Computed values

Formula  Space group  System  Functional  Remark  Result
an As vacancy near the interface of Al2O3 on As-terminated GaAs(001)  -  6.5 Å into the GaAs from interface 1, the upper As-terminated (001) face of GaAs against Al2O3, at a site bonded to 4 Ga  HSE06  one site in one model; not converged with the cell's size; this method missed its lab check  effective correlation energy U_eff at charge state 0 -0.11 eV
gaseous Ir(Me-amd)  -  name: (N,N'-dimethylacetamidinato)iridium  binary-encounter-Bethe (BEB) theory on G0W0 levels//ωB97X-D3(BJ)  not checked against measurements  electron-impact ionization rate constant (Maxwellian EEDF, T_e = 2 eV) 4.2e-15 m³/s; electron-impact ionization rate constant (Maxwellian EEDF, T_e = 3 eV) 1.8e-14 m³/s; electron-impact ionization rate constant (Maxwellian EEDF, T_e = 5 eV) 6.8e-14 m³/s; electron-impact ionization rate constant (Maxwellian EEDF, T_e = 10 eV) 2.5e-13 m³/s
GaN (P63mc) at a doping level of 1.2×10²¹ cm⁻³ (2.78% substitution of Ga by Zr)  -  neutral dopants in a periodic supercell, undoped r2SCAN lattice parameters, without SOC  r2SCAN  the same calculation in HSE06 missed its lab check  optical effective mass for E ∥ c (pure host, rigid bands, equal electron count) 0.429 m_0; optical effective mass for E ⊥ c (pure host, rigid bands, equal electron count) 0.482 m_0
polar orthorhombic hafnia  Pca21  C_O–Ta_Hf center, charge state +3, 3-fold coordinated O site, C1 symmetry  PBEsol at r2SCAN's lattice  -  average distance between the defect C atom and 2 neighboring O atoms 1.490 Å
bixbyite indium(III) oxide  -  Si_In–O_i center, charge +1, C1 symmetry, atom: the defect's O, with 1 O and 1 Si as neighbours  r2SCAN  -  Einstein wavenumber ν̃_E in the stiffest direction with the remaining atoms held fixed 751 cm⁻¹; single-atom vibrational frequency along the axis of intermediate stiffness with all other atoms frozen 510 cm⁻¹; single-atom vibrational frequency in the softest direction with all other atoms frozen 269 cm⁻¹
zinc-blende-type GaN alloyed with Li and Zr at cation fractions of 8.33% and 16.7%, respectively  -  no applied stress, one SQS realization with cell contents Ga36Zr8Li4N48  PBEsol  not checked against measurements  a lattice parameter 4.584 Å
the reaction 1/2 [Cu(iPr-amd)]2(g) + 1/2 AlH3(N(CH3)3)(g) → Cu(s) + 1/2 AlH2(iPr-amd)(g) + 1/2 HiPr-amd(g) + 1/2 N(CH3)3(g)  -  HiPr-amd: N,N'-diisopropylacetamidine, iPr-amd: N,N'-diisopropylacetamidinate  optB88-vdW//rev-vdW-DF2  this method missed its lab check, putting depositions too far uphill  electronic energy of reaction -0.83 eV; reaction free energy at 200 °C with each gas at 1 bar -1.29 eV; reaction free energy at 300 °C with each gas at 1 bar -1.39 eV; reaction free energy at 400 °C with each gas at 1 bar -1.49 eV
Ga-Zn-O in the amorphous phase (Ga:Zn at. ratio 1:1)  -  Ga atom (bonded to 5 O; 3.63 Å from the defect) at interstitial H (charge -1; as H on metal; nearest metals Zn at 1.6 Å, Zn at 2.0 Å, Zn at 3.2 Å, Ga at 3.2 Å and Zn at 3.5 Å)  r2SCAN  such values missed their lab check; a learned potential made the glass; usually not the lowest form at this charge; the sign means little, as η is near 1  ⁷¹Ga quadrupole coupling constant (C_Q) -16.4 MHz; EFG tensor asymmetry 0.96
reaction Co(acac)3* → Co(acac)2* + acac* on Co/Si-terminated CoSi(100) precovered with 5.1 Cl per nm²  -  1.56 nm² cell, acac: acetylacetonate  harmonic transition-state theory on optB88-vdW//rev-vdW-DF2  the same calculation in rev-vdW-DF2 missed its lab check on clean surfaces' barriers; only an estimate, as no saddle converged; may be too fast, as any rise to the separated fragments isn't counted  log10 k_f(200 °C) in s⁻¹ -2.2; log10 k_f(300 °C) in s⁻¹ -0.1; log10 k_f(400 °C) in s⁻¹ 1.4; log10 γ (reaction probability per gas-phase collision with the surface, no blocking by the layer, 300 °C) -11.1
TiAl (titanium aluminide)  P4/mmm  cleavage along the (101) plane, L1_0 structure, cleaved at an interlayer spacing of 1.42 Å, mixed Ti-Al termination on both surfaces  r2SCAN  -  areal density of broken bonds 53.1 per nm²; longitudinal modulus along the plane normal 261 GPa
Zn4SeS3  P-43m  I_S center, ordered phase of the alloy  r2SCAN  -  Bader charge on I for defect charge state q = +1 -0.41 e
O substituting for N at the Σ7 (21-30) twin boundary in WC-type TaN  -  1 solute atom per 0.90 nm²  RPBE  not checked against measurements  min E_seg vs. substitutional solute in bulk TaN (E_seg < 0: segregation favored) -1.25 eV
amorphous Ga-Zn oxide (Ga:Zn = 2:1)  -  Ga atom (bonded to 4 O; 2.99 Å from the defect) at interstitial H (charge -1; as a hydroxyl; nearest metals Ga at 2.5 Å, Zn at 2.5 Å, Zn at 2.5 Å, Ga at 3.0 Å and Ga at 3.0 Å)  LAK on r2SCAN geometries  such values missed their lab check; a learned potential made the glass; metals trap two of the electrons; includes a lasting rearrangement of the glass  ⁷¹Ga quadrupole coupling constant (C_Q) -16.4 MHz
diamond cubic Si  Fd-3m  Ga on Si's site next to Se on Si's site, net spin 0 μB at charge +1 and 1 μB at charge 0  DD-r2SCAN  such barriers missed their lab check, and real ones can be far lower  electron capture barrier from Marcus theory (initial charge state +1) 0.27 eV
interstitial-type O defect near the boundary of non-crystalline Hf0.5Zr0.5O2 on non-crystalline SiO2  -  5.8 Å inside a-Hf0.5Zr0.5O2 from interface 2, coordinated by 2 O (q = +2) or by 1 Hf and 2 Zr (q = -2)  HSE06  one site in one model; its depth differs with its charge; this method missed its lab check  effective correlation energy U_eff at charge state +1 -0.52 eV; effective correlation energy U_eff at charge state 0 1.57 eV
Na/Al co-doped rocksalt ZnO with 25% Na and 25% Al on the cation sites  -  no applied stress, one SQS realization with cell contents Zn24Na12Al12O48  PBEsol  not checked against measurements  a lattice parameter 4.267 Å
AlN (aluminum nitride)  -  Si_Al–V_Al center, charge 0, spin 1, about C1 symmetry, nucleus: Si with 4 N at 1.69 to 1.80 Å, part of the defect, 5.01 Å from the atom with the most spin  HSE06  -  spin density integrated over the atom's Voronoi cell 0.000 electrons
Mo on the Ni site at the (011) twin boundary in MnP-type NiSi  -  most stable site, solute coverage of 1 atom per 0.66 nm²  r2SCAN  -  minimum Mo-Si distance from the solute 2.33 Å; minimum Mo-Ni distance from the solute 2.71 Å; Bader charge of the Mo solute 0.14 e; volume of the Voronoi polyhedron around the Mo solute 12.8 Å^3
the aqueous oxidation of the Si-Si bond of SiH2(OH)-SiH3 (a cluster model of silicon) by H2O2 with HF  -  3 further explicit waters, etchant at 1 mol/L, its parts already together, multistep oxidation  LC-ωPBE-D3(BJ)/SMD//B3LYP-D4  this method missed its lab check  Gibbs free energy barrier at 25 °C (largest rise from the reactants or any preceding minimum) 117.9 kJ/mol; per-bond log10 TST rate (rate in s⁻¹) for 1 M preassociated etchant at T = 25 °C -7.9
a single Al adatom at an A step (with a square microfacet) of Rh(111)  -  -  r2SCAN+rVV10  this method missed its lab check on barriers; the slab's magnetism may be an artefact  E_a for hopping on the upper terrace 0.204 eV; E_a for hopping along the step foot 0.606 eV; E_a for step descent by hopping (initial state at the upper step edge) 0.459 eV; ΔE_ES for the hopping mechanism, E_TS(descent) − E_TS(terrace) 0.433 eV; energy barrier for an adatom at the upper step edge to descend by exchange with a step-edge atom 0.402 eV; ES barrier for descent by exchange, E_saddle(step) − E_saddle(terrace) 0.377 eV
SiClF adsorbed on silicon-terminated ZrSi2(021) (lattice axes c < a < b)  -  -  RPBE//rev-vdW-DF2  the same calculation in rev-vdW-DF2 missed its lab check  energy of formation from HF(g), SiH4(g), HCl(g) and H2(g) -2.21 eV
zinc-blende GaP  F-43m  Cd on Ga's site next to Zn on Ga's site, charge -1, spin 1/2, about Cs symmetry, nucleus: Cd with 4 P at 2.48 to 2.55 Å, part of the defect, 2.55 Å from the atom with the most spin  r2SCAN on HSE06 geometries  -  spin density integrated over the atom's Voronoi cell 0.043 electrons
cubic yttria  Ia-3  O_i–O_i center, charge -1, spin 1/2, about C1 symmetry, nucleus: Y with 7 O at 2.23 to 2.37 Å, 2.26 Å from the atom with the most spin  HSE06  this charge is never the stable one; the isotropic part lacks core polarization  ⁸⁹Y principal hyperfine coupling constant (smallest in magnitude) 7.76 MHz; intermediate-magnitude principal component of A(⁸⁹Y) 8.93 MHz; largest-magnitude principal value of the ⁸⁹Y hyperfine tensor 9.49 MHz
the reaction AlBrI3* → AlBrI2* + I* on Al-terminated D023-ZrAl3(110)  -  -  harmonic transition-state theory on optB88-vdW//rev-vdW-DF2  the same calculation in rev-vdW-DF2 missed its lab check on barriers; no saddle, as the path falls straight to the products  log10 k_f(200 °C) in s⁻¹ 11.6; log10 k_f(300 °C) in s⁻¹ 11.9; log10 k_f(400 °C) in s⁻¹ 12.0; base-10 logarithm of the per-site reverse rate constant in s⁻¹ at 300 °C and unit coverages 1.1
ZrN (zirconium nitride)  Fm-3m  tensile axis ∥ [110], all other σ_ij = 0  r2SCAN  past the first instability in r2SCAN  energy relative to the unstrained structure at 22.5% tensile strain 451.9 meV/atom; energy relative to the unstrained structure at 25% tensile strain 526.6 meV/atom; energy relative to the unstrained structure at 27.5% tensile strain 601.8 meV/atom; energy relative to the unstrained structure at 30% tensile strain 677.4 meV/atom; energy relative to the unstrained structure at 32.5% tensile strain 753.4 meV/atom; energy relative to the unstrained structure at 35% tensile strain 829.7 meV/atom
gas-phase dissociation BCl2(OPh) → BCl(OPh) + Cl  -  -  CCSD(T)//ωB97X-D3(BJ)  not checked against measurements  bond dissociation energy (BDE) at 0 K 5.13 eV
one He atom on free-standing monolayer 1H-MoS2 with O in place of one S of the upper face  -  -  HSE06-D3(BJ) on r2SCAN+rVV10 geometries  r2SCAN+rVV10 missed its lab check on the few such cases measured  signed depth of the upper-side physisorption well (negative if bound) -0.031 eV
ferroelectric lithium tantalate  R3c  Pt_Ta center  r2SCAN  -  Bader charge on Pt for defect charge state q = +3 2.17 e; Bader charge on Pt for defect charge state q = +2 2.13 e; Bader charge on Pt for defect charge state q = +1 2.03 e; Bader charge on Pt for defect charge state q = 0 1.90 e; Bader charge on Pt for defect charge state q = -1 1.72 e; Bader charge on Pt for defect charge state q = -2 1.43 e
Si0.5Ge0.5(100)-2×1 with one F saturating the dangling bond of each dimer atom  -  etch step H(g) → H (on the site's neighbour Si), with the surface's Si-Si parted (the first reaction of H• near the Si-Si back bond of (*Ge)(*GeF)(*Si)SiF), near the site: one Si that starts bonded to Si at 2.35, Si at 2.36, Si at 2.37 and Ge at 2.40 Å, 1.22 nm² cell  RPBE//r2SCAN+rVV10  not checked against measurements; one random arrangement of the alloy  E_rxn (product minus isolated reactants) -0.88 eV
surface step Al(acac)(CH3)2* → Al(acac)(CH3)* + CH3* over Mo(111)  -  acac: acetylacetonate  harmonic transition-state theory on rev-vdW-DF2  this method missed its lab check on barriers  log10 k_f(200 °C) in s⁻¹ 6.9; log10 k_f(300 °C) in s⁻¹ 8.1; log10 k_f(400 °C) in s⁻¹ 9.0; base-10 logarithm of the per-site reverse rate constant in s⁻¹ at 300 °C and unit coverages 5.4
interstitially incorporated Ta in amorphous W39Si23N38  -  largest-void insertion with ionic relaxation, mean of the per-site values  r2SCAN  not checked against measurements; a learned potential made the glass; the glass settled further at some sites  dissolution energy relative to bulk Ta -0.63 eV
aqueous SiF3-NHBH2 + HF + H3O⁺ reaction (Si–N cleavage, SiBN cluster model)  -  1 M pre-complexed etchant, +3 explicit H2O, associative route  LC-ωPBE-D3(BJ)/SMD//B3LYP-D4  this method missed its lab check  ΔG(separated reactants → reactant complex) at 25 °C 29.6 kJ/mol; Gibbs energy of activation for TS1 measured from the separated reactants (Si-F formation and H transfer, 25 °C) 44.2 kJ/mol; G(first intermediate, adduct) − G(separated reactants) at 25 °C 37.3 kJ/mol; Gibbs free energy change from the isolated reactants to the second transition state (hydrogen transfer) at 25 °C 59.7 kJ/mol; relative Gibbs energy of the adduct INT2 (25 °C, separated reactants as zero) 17.0 kJ/mol; ΔG of the product complex vs. separated reactants (25 °C) -20.4 kJ/mol